We ran PET-MAD-S 1.6 (machine-learned potential) on tetragonal BaAl2AuZn (space group I4mm) and found that its shear modulus (Hill average) is 31.76 GPa, its Young's modulus (Hill average) is 80.81 GPa, its elastic constant C11 is 110.7 GPa, its elastic constant C12 is 22.80 GPa, its elastic constant C13 is 45.78 GPa and its elastic constant C33 is 81.75 GPa.